First-principles data

* the reaction H2O* → OH* + H* on Mo(321) precovered with 1.8 acac per nm², 1.67 nm² cell, acac: acetylacetonate: rev-vdW-DF2 (remark: the layer has a lower arrangement that the search missed; the layer rearranges into a lower form than its reference) d_TS(O-H), breaking bond 1.22 Å, modulus of the imaginary harmonic frequency of the transition structure on a rigid slab 1265 cm^-1, Q_ads^TS (Bader, net) -0.35 e, ΔE_ZPE‡ for the forward reaction -0.23 eV
* polar orthorhombic (Pca21) Hf₀.₅Zr₀.₅O₂ with Ta on 12.5% of the cation sites and N on 6.25% of the anion sites, fully relaxed, one Hf₁₄Zr₁₄Ta₄O₆₀N₄ SQS, uniform shift-across (SA) switching path through Pbcm, O passing through the cation planes: HSE06 on r2SCAN+rVV10 geometries computed E_g (at the transition state) 4.4 eV
* Ga-O bond breaking by aqueous H₂O₂ in the Ga(OH)₂(H₂O)-OSi(OH)₃ cluster model of Ga silicate without splitting the etchant's O-O bond, with 3 extra explicit water molecules and 1 M etchant, route where the new group first attaches to the metal: LC-ωPBE-D3(BJ)/SMD//B3LYP-D4 (remark: this method missed its lab check; includes the metal's uptake of water; the metal may hold too few waters; forms with a further bridge, which can be much lower, were left out) free energy of intermediate 3 with respect to the isolated reactants at 25 °C (bond not yet cleaved, metal bearing a new group other than water) 26.7 kJ mol⁻¹, Gibbs free energy change at 25 °C on going from the separated reactants to transition state 4 (breaking of the Ga-O bond) 45.7 kJ mol⁻¹, ΔG of the product complex vs. separated reactants (25 °C) 16.2 kJ mol⁻¹
* Rh_4 on θ-TaN(0001) terminated by 1 ML NH at the next N sites, lowest-energy isomer identified, without surface reaction: PBEsol (remark: the same calculation in r2SCAN+rVV10 missed its lab check; includes a change of depth between the clusters; the intact adatom is only metastable; rests on an intact structure that is metastable against reacting with the surface; an idealized termination) energy required to detach a single atom from the cluster onto the bare surface as an isolated adatom -0.91 eV